Calculated properties

- intermetallic Mg2Au4Sn (C2/m, monoclinic): DFT-r2SCAN colour CIELAB (L*) 91, colour CIELAB (a*) -1, colour CIELAB (b*) 1, colour CIELAB (C*) 1
- intermetallic HfRhPdIn (F-43m, cubic): DFT-r2SCAN colour CIELAB (L*) 66, colour CIELAB (a*) -3, colour CIELAB (b*) -10, colour CIELAB (C*) 10
- CaPd2Bi (Fm-3m): DFT-r2SCAN colour CIELAB (L*) 81, colour CIELAB (a*) -4, colour CIELAB (b*) 5, colour CIELAB (C*) 7
- intermetallic Sr5InAl5 (P-6m2, hexagonal): DFT-r2SCAN colour CIELAB (L*) 77, colour CIELAB (a*) -1, colour CIELAB (b*) 2, colour CIELAB (C*) 3
- intermetallic Sr2Ag4Al3 (Fmmm, orthorhombic): DFT-r2SCAN colour CIELAB (L*) 83, colour CIELAB (a*) -1, colour CIELAB (b*) 1, colour CIELAB (C*) 2
- intermetallic CaPd2Bi2 (P21/m, monoclinic): DFT-r2SCAN colour CIELAB (L*) 73, colour CIELAB (a*) 2, colour CIELAB (b*) 5, colour CIELAB (C*) 5
- V7Ir (I4/mmm): DFT-r2SCAN colour CIELAB (L*) 82, colour CIELAB (a*) 0.00, colour CIELAB (b*) 6, colour CIELAB (C*) 6
- CaIr4Sn6 (I-42m): DFT-r2SCAN colour CIELAB (L*) 74, colour CIELAB (a*) -5, colour CIELAB (b*) -1, colour CIELAB (C*) 5